Compound	Space group	Method	Remark	Highest Γ-point phonon frequency [cm⁻¹]
Sc4Co2Au	R-3m	PBEsol	without LO-TO splitting	267
Pt2NiSi4	R-3m	SevenNet-0 (machine-learned potential)	without LO-TO splitting	347
Ga2AlAs3	C2	LDA	without LO-TO splitting	366
Al3B2As5	Imm2	PET-OMat-S+D3(BJ) (machine-learned potential)	without LO-TO splitting	609
Y2S2Se	Immm	SevenNet-l3i5 (machine-learned potential)	without LO-TO splitting	290
Rb4GaI5	I4	PBEsol	without LO-TO splitting	95
Ti2MoC3	Pnma	PBEsol	without LO-TO splitting	694
La2ScZn	P4mm	SevenNet-l3i5 (machine-learned potential)	without LO-TO splitting	182
CaPt2In	P63/mmc	PBEsol	without LO-TO splitting	225
TiNi5	Cmmm	EAM (force field)	without LO-TO splitting	342
Ru3GaAl2	Cmmm	SevenNet-0 (machine-learned potential)	without LO-TO splitting	300
Cs2Ge3Te5	C2/m	PBEsol	without LO-TO splitting	200
CrMn2Ni	Fm-3m	r2SCAN	doubtful; without LO-TO splitting	274
Cs2Rb2OAt2	I4/mmm	PET-MAD-S 1.6 (machine-learned potential)	without LO-TO splitting	225
Ta6VFe	I4/mmm	PET-OMat-S (machine-learned potential)	without LO-TO splitting	247
Nb8Ir	I4/mmm	PET-OMAD-S (machine-learned potential)	without LO-TO splitting	215
V8Au	I4/mmm	PBEsol	without LO-TO splitting	342
IrPt2S6	C2/m	rVV10	without LO-TO splitting	336
Sc2ZnN	Cmcm	PBEsol	without LO-TO splitting	480
AuAl8	I4/mmm	EAM (force field)	without LO-TO splitting	254
Cu2Si	P-62m	PET-MAD-S 1.6 (machine-learned potential)	without LO-TO splitting	335
Ru4PdSi5	P4/mmm	PET-OMat-S (machine-learned potential)	without LO-TO splitting	466
Zr4AgZn	P4/mmm	MACE-MPA-0 (machine-learned potential)	without LO-TO splitting	188
In4GaAs4Sb	Cm	PBEsol	without LO-TO splitting	240
Ni3Sn2	R-3m	SevenNet-l3i5 (machine-learned potential)	without LO-TO splitting	249
Mn2GaGe	I4mm	PBEsol	without LO-TO splitting	392
Cs2NbSeCl5	I4mm	PET-OMAD-S+D3(BJ) (machine-learned potential)	without LO-TO splitting	335
RbLiWO4	I-4	MACE-MPA-0 (machine-learned potential)	without LO-TO splitting	899
In2CuAu3Sn3	P3m1	PET-MAD-S 1.6 (machine-learned potential)	without LO-TO splitting	170
MnRuIrGe	F-43m	PET-OMat-S (machine-learned potential)	without LO-TO splitting	242
WFePt2	P4/mmm	EAM (force field)	without LO-TO splitting	206
Fe2PdNi	I4/mmm	EAM (force field)	without LO-TO splitting	257